Crystal, Symmetry, Method, Mean electron mass [m_e]
Ca4Te3Se, Pm-3m, GGA-PBEsol, 0.33